cubic InMgRh2 (space group Fm-3m), spin polarization neglected by r2SCAN meta-GGA => formation enthalpy -0.60 eV/atom
LiPd (space group P-6m2) by r2SCAN meta-GGA => formation enthalpy -0.41 eV/atom
monoclinic Cu2K2S4Th (space group C2/m) by r2SCAN meta-GGA => formation enthalpy -1.43 eV/atom
monoclinic As2O7Zn2 (space group C2/m) by r2SCAN meta-GGA => formation enthalpy -1.47 eV/atom
Ba2SiS4 (space group Pnma) by r2SCAN+rVV10 => formation enthalpy -1.92 eV/atom
hexagonal GaInSeTe (space group P-6m2) by r2SCAN+rVV10 => formation enthalpy -0.53 eV/atom
orthorhombic Gd3Pt4Zn4 (space group Immm) by r2SCAN meta-GGA => formation enthalpy -0.94 eV/atom
orthorhombic AlNO2Zn2 (space group Cmc21) by r2SCAN meta-GGA => formation enthalpy -1.69 eV/atom
tetragonal C3Hf8N5 (space group I4/mmm) by r2SCAN meta-GGA => formation enthalpy -1.65 eV/atom
orthorhombic Cl4FeNa2 (space group Pbam) by r2SCAN+U+rVV10 => formation enthalpy -1.71 eV/atom
monoclinic B2Se7Tl2 (space group C2/c) by r2SCAN meta-GGA => formation enthalpy -0.29 eV/atom
Li2TcCl6 (space group R-3) by r2SCAN+rVV10 => formation enthalpy -1.56 eV/atom
cubic Ga16Pd7Zr6 (space group Fm-3m) by r2SCAN meta-GGA => formation enthalpy -0.63 eV/atom
cubic NSc3Tl (space group Pm-3m) by r2SCAN+rVV10 => formation enthalpy -1.25 eV/atom
trigonal Ga2SSe (space group P-3m1) by r2SCAN+D4 => formation enthalpy -0.72 eV/atom
orthorhombic In2O12W3 by HSE06 hybrid DFT => formation enthalpy -2.02 eV/atom